Formula & Space group & System & Theory & Electron binding energy with the valence band edge E$_{v}$ taken as zero [eV] \\
\hline
Ta2O5 & C2/m & O 1s core level & HSE06 & 526.98 \\
ζ-diniobium pentoxide & - & Nb(3d5/2) photoemission peak & HSE06 & 202.97 \\